First-principles data

* CsPbF3 in #46: HSE06 hybrid DFT theoretical electronic band gap 5.06 eV